Computed values

We ran r2SCAN on Hf7Ta5N18 (P3) and found that its ΔE_f is -1.5 eV atom⁻¹. When the (1 0 -1) surface of Cd23PtSe24 (P-1) is calculated with r2SCAN, the surface energy per unit area is 0.3 J m-2. We ran r2SCAN on NaBiS2 (Fdd2) and found that its atomic volume is 24 A^3/atom. When RuIr2Zn9 (P63/mmc) is calculated with r2SCAN, the shear modulus is 51 GPa and the tensile modulus is 139 GPa. We ran r2SCAN on the (10-17) surface of HfZn (R-3m) and found that its surface energy per unit area is 1.9 J m-2. When the (0001) surface of Ag2Hg2PdF18 (P-3) is calculated with HSE06, as a correction to r²SCAN+rVV10, the ionization energy (HSE06) is 11.52 eV and the HSE06 electron affinity is 8.75 eV. When CsNi27Ge9Te18 (P-6m2) is calculated with r²SCAN+rVV10, the Wulff-shape surface energy Σγ_hkl A_hkl/ΣA_hkl is 0.22 J m-2, the percentage area of the main crystallographic form in the equilibrium habit is 75 %, the equilibrium crystal shape (ECS) flatness is 7.3, the elongation of the equilibrium crystal shape is 1, the sphericity Ψ of the equilibrium particle shape is 0.53 and the ΔE_f (5 nm particle) is -0.170 eV atom⁻¹. When C on N's site in HfZrN2IBr (P21/m) is calculated with the study of a defect (r²SCAN+rVV10, along one configuration coordinate), the Huang–Rhys parameter S of the defect center is 9.7 and the room-temperature spectral width of the acceptor emission is 0.43 eV.